DFT results

substitutional Si on an Zn site near the amorphous Al2O3/amorphous InGaZn4O7 interface, 2.6 Å deep in a-InGaZn4O7, measured from interface 1 by HSE06 hybrid DFT (remark: one site in one model; shallow levels aren't counted) → stable charge state across the a-InGaZn4O7 band gap 2 e
O-deficient site (V_O) with added F close to the a-HfO2/a-InGaZn4O7 interface, 5.4 Å deep in a-HfO2, measured from interface 1 by HSE06 hybrid DFT (remark: one site in one model; shallow levels aren't counted) → stable charge state across the a-InGaZn4O7 band gap 1 e